Formula; Symmetry; Theory; Result
ordered Sn₁.₅Si₁.₅Pb; P3m1, trigonal; r²SCAN+rVV10; calculated electronic band gap 0.00 eV
Sc₂InN₃ (scandium indium nitride); P2₁/m, monoclinic; r2SCAN; "unit-cell edge length a 5.566 Å; cell parameter along the b axis 3.239 Å; unit-cell parameter c 7.903 Å; D_calc 5.751 g cm⁻³; average nearest-neighbor distance ⟨d_NN⟩ 2.245 Å; cell angle beta (conventional cell) 90.42 °"